r²SCAN predicts that a (21-30)-oriented surface of BaPt5 in P6/mmm, no. 191 has a work function of 3.81 eV.
r²SCAN gives a (0 2 1)-oriented surface of CaGe3La in Fmmm, no. 69 a work function of 3.53 eV.
r²SCAN predicts that a (01-12)-oriented surface of AuN4ScW2 in R-3m, no. 166 has a work function of 4.06 eV.
r²SCAN gives a (1 3 0)-oriented surface of Ga3Ni4Y2 in Cmce, no. 64 (without spin polarization) a work function of 3.76 eV.